crystal & space group & system & theory & result \\
\hline
Zn16Zr15TiN32 & P1 & - & DFT-r2SCAN & bulk modulus K 121 GPa \\
Zr₃SeS₅ & Cm & - & r2SCAN+rVV10 & ΔEf -1.6 eV atom⁻¹ \\
calcium lanthanum nitride Ca₆LaN₂ & P-3m1 & (0001) surface plane & r2SCAN+rVV10 & surface energy σ 0.5 J/m² \\
Li5In10As & P4/mmm & - & r2SCAN+rVV10 & bandwidth of hyperbolic dispersion 0.00 eV; CIELAB chroma 1; lightness in CIE L*a*b* colour space 92; redness (a*) -1; colour coordinate b* 0.0; lowest of the three principal plasma energies 3.13 eV \\
sodium molybdenum oxide NaMo₂O₄ & P-1 & nonmagnetic calculation & DFT-HSE06 & computed bandgap 0.8 eV \\
GeB₂O₅ & P1 & - & DFT-HSE06 & ΔEf -2.1 eV atom⁻¹ \\
HfZrFe₄ intermetallic & F-43m & - & DFT-r2SCAN & degree of cancellation of the positive thermal expansivity contribution by negative-γ phonon modes at T = 300 K (r2SCAN meta-GGA) 0.00 %; fully quasi-harmonic mean linear thermal expansivity at T = 300 K computed with r2SCAN 8.2 ×10⁻⁶ K⁻¹ \\
tungsten arsenide WAs₂ & C2/m & - & DFT-r2SCAN & crystal density 10.86 g cm⁻³; energy relative to the most stable decomposition products 17 meV atom⁻¹; E_coh 4.63 eV atom⁻¹; D(EF) 0.35 per eV per atom \\
KGeSb & R3m & temperature: 300, bands: hse06, carriers: electrons, doping: 19 & r2SCAN's bands fitted to HSE06's (with spin-orbit coupling) & HSE06 band gap of the underlying bands, including spin–orbit coupling 0.74 eV \\
CuPb₃SbSe₅ & P3m1 & - & DFT-HSE06 & V/N 27 Å3/atom \\
bismuth scandium sulfide Bi₃ScS₆ & R-3 & - & r2SCAN+rVV10 & r2SCAN-BTE κl ∥ a at 300 K 1.42 W/m·K; BTE-calculated b-direction phonon thermal conductivity κph at 300 K in r2SCAN 1.42 W/m·K; κL,c(300 K) from DFT (r2SCAN) + phonon BTE 1.25 W/m·K; phonon MFP at 50% of cumulative κL at 300 K from the Boltzmann transport equation with r2SCAN 45.2 nm; directionally averaged lattice thermal conductivity κl at 300 K for a monoisotopic composition (Peierls–Boltzmann equation, r2SCAN) 1.36 W/m·K; four-phonon (4ph) share of scattering among the phonons responsible for heat transport at 300 K from the Peierls–Boltzmann equation in r2SCAN 9.7 % \\
Zn2TiSnN4 & Pmn21 & (010) surface & DFT-r2SCAN & surface energy σ 1.0 J/m² \\